| Crystal | Symmetry | System | Functional | Remark | Result |
|---|---|---|---|---|---|
| quartz (SiO2) | P3221 | Ir at an interstitial site (Ir_i), overall spin moment 1 μB when the defect charge is +2, 2 μB when it is +1, metastable arrangement when it is +1 | HISS | a lower electronic state was found; such values missed their lab check | vertical emission energy if radiative (electron capture at charge +2) 3.56 eV; vertical photoionization energy (electron release from charge +1) 7.26 eV; vertical emission energy if radiative (hole capture at charge +1) 1.72 eV; vertical photoionization energy (hole release from charge +2) 5.41 eV |
| sapphire (Al2O3) | - | P atom occupying an O lattice site (P_O), total magnetic moment 1 μB for q = +4 and 0 μB for q = +3 | HSE06 | it has rearranged away from the named sites; an unsure charge correction; such energies were too low in their lab check | vertical emission energy if radiative (electron capture at charge +4) 3.38 eV; vertical photoionization energy (electron release from charge +3) 6.78 eV; vertical emission energy if radiative (hole capture at charge +3) 1.33 eV; vertical photoionization energy (hole release from charge +4) 4.73 eV |
| Si | - | vacancy–F complex (V_Si–F_i), total magnetic moment 0 μB for q = +1 and 1 μB for q = 0 | DD-r2SCAN | such values missed their lab check | vertical emission energy if radiative (electron capture at charge +1) 0.81 eV; vertical photoionization energy (electron release from charge 0) 1.00 eV; vertical emission energy if radiative (hole capture at charge 0) 0.15 eV; vertical photoionization energy (hole release from charge +1) 0.34 eV |
| monoclinic HfO2 | P21/c | C at an interstitial site (C_i), total magnetic moment 0 μB for q = +2 and 1 μB for q = +1 | HSE06 | such energies were too low in their lab check | vertical emission energy if radiative (electron capture at charge +2) 0.79 eV; vertical photoionization energy (electron release from charge +1) 3.82 eV |
| GaAs | - | Ir at an interstitial site (Ir_i), overall spin moment 2 μB when the defect charge is +1, 1 μB when it is 0, metastable arrangement when it is +1 | DD-r2SCAN | the spin is unsure; such values missed their lab check | vertical emission energy if radiative (electron capture at charge +1) 0.73 eV; vertical photoionization energy (electron release from charge 0) 1.27 eV; vertical emission energy if radiative (hole capture at charge 0) 0.08 eV; vertical photoionization energy (hole release from charge +1) 0.62 eV |
| Ge | - | substitutional Y (Y_Ge), total magnetic moment 0 μB for q = +1 and 1 μB for q = 0 | HSE06 | it has rearranged away from the named sites; one charge is never the lowest (negative U); such energies were too low in their lab check | vertical emission energy if radiative (electron capture at charge +1) 0.70 eV; vertical photoionization energy (electron release from charge 0) 0.78 eV; vertical photoionization energy (hole release from charge +1) 0.09 eV |
| monoclinic ZrO2 | P21/c | Cr on Zr's site, net spin 0 μB at charge +2 and 1 μB at charge +1 | HSE06 | the same atoms are lower as another defect; the spin is unsure; a lower electronic state was found; such energies were too low in their lab check | vertical emission energy if radiative (electron capture at charge +2) 3.57 eV |
| beta-Si3N4 | P63/m | Mg on Si's site, net spin 1 μB at charge -1 and 0 μB at charge -2 | r²SCAN | such energies were too low in their lab check | vertical emission energy if radiative (electron capture at charge -1) 3.32 eV; vertical photoionization energy (hole release from charge -1) 1.67 eV |
| HfZrO4 | Pc | Pt atom occupying a Hf lattice site (Pt_Hf), overall spin moment 0 μB when the defect charge is -2, 1 μB when it is -3, metastable arrangement when it is -3 | r²SCAN | one charge is never the lowest (negative U); the host also self-traps holes; such energies were too low in their lab check | vertical emission energy if radiative (hole capture at charge -3) 2.62 eV |
| 4H-SiC | - | Cu atom occupying a Si lattice site (Cu_Si), hexagonal Si site, spin moment 2 μB in charge state +1 and 3 μB in charge state 0 | HSE06 | the spin is unsure; such energies were too low in their lab check | vertical emission energy if radiative (electron capture at charge +1) 2.86 eV; vertical photoionization energy (hole release from charge +1) 0.28 eV |
| GaN | - | Pd atom occupying a Ga lattice site (Pd_Ga), total magnetic moment 3 μB for q = 0 and 2 μB for q = -1 | DD-r2SCAN | such values missed their lab check | vertical emission energy if radiative (electron capture at charge 0) 0.94 eV; vertical photoionization energy (electron release from charge -1) 1.91 eV; vertical emission energy if radiative (hole capture at charge -1) 1.78 eV; vertical photoionization energy (hole release from charge 0) 2.75 eV |
| β-Ga2O3 | C2/m | interstitial C, net spin 1 μB at charge -1 and 0 μB at charge -2 | r²SCAN | the host also self-traps holes; such energies were too low in their lab check | vertical emission energy if radiative (hole capture at charge -2) 1.88 eV |
| zincblende SiGe | - | B–vacancy complex (B_Ge–V_Si), atomically ordered alloy, net magnetization 0 μB/cell (q = +1), 1 μB/cell (q = 0) | HSE06 | such energies were too low in their lab check | vertical emission energy if radiative (electron capture at charge +1) 0.83 eV; vertical photoionization energy (electron release from charge 0) 1.09 eV; vertical photoionization energy (hole release from charge +1) 0.26 eV |
| InGaZnO4 | P2/m | Pt atom occupying a Ga lattice site (Pt_Ga), cation-ordered cell, M = 0 μB at charge +1, M = 1 μB at charge 0 | DD-r2SCAN | a lower electronic state was found; such values missed their lab check | vertical emission energy if radiative (electron capture at charge +1) 1.16 eV; vertical photoionization energy (electron release from charge 0) 3.52 eV; vertical emission energy if radiative (hole capture at charge 0) 0.56 eV; vertical photoionization energy (hole release from charge +1) 2.92 eV |
| rutile (TiO2) | - | Ag atom occupying a Ti lattice site (Ag_Ti), total magnetic moment 0 μB for q = +1 and 1 μB for q = 0 | HSE06 | the same atoms are lower as another defect; depends on the cell's size; such energies were too low in their lab check | vertical emission energy if radiative (electron capture at charge +1) 1.82 eV |
| AlN | - | C at an interstitial site (C_i), overall spin moment 1 μB when the defect charge is -1, 0 μB when it is -2, metastable arrangement when it is -1 | HISS | such values missed their lab check | vertical emission energy if radiative (electron capture at charge -1) 0.74 eV; vertical photoionization energy (electron release from charge -2) 2.82 eV; vertical emission energy if radiative (hole capture at charge -2) 3.80 eV; vertical photoionization energy (hole release from charge -1) 5.88 eV |